We ran HSEsol on triclinic Os2Sb2TeS [P-1] (-1.2% uniaxial strain along [010]) and found that its calculated min. direct gap is 1.444 eV.
We ran HISS on trigonal Zr5SSe9 [P3m1] (at 4.5 GPa) and found that its calculated min. direct gap is 1.646 eV.
When pseudowollastonite-type SrSiO3 (-1.2% uniaxial strain along [010]) is calculated with r²SCAN+D3(BJ), the calculated min. direct gap is 5.371 eV.
We ran GW (G0W0@HSE06) on MgIn2SnO6 [P-3m1] (on the lattice of MgGa2SnO6) and found that its calculated min. direct gap is 3.099 eV and its median optical transition energy is 11.13 eV.